Computed values

Formula & Symmetry & System & Method & Remark & Work function Φ [eV] & observed \\
\hline
SrZrPt$_{2}$(110) surface & P4/mmm & 4.8 Å film & HISS & - & 2.92 & - \\
FeNi$_{4}$Al(100) surface & C2/m & 11.4 Å film & PBEsol & - & 4.65 & - \\
Mg$_{3}$Y$_{2}$Cu(10$\bar{1}$0) surface & P6$_{3}$/mmc & 15.2 Å film & PBEsol & - & 3.36 & - \\
MnO2 & Fd-3m & (001) surface, 6.0 Å film & vdW-DF2 & not the ground state & 6.19 & MnO2 (β, P42/mnm): work function 5.38 eV (pyrolytic, high vacuum after heat treatment) \\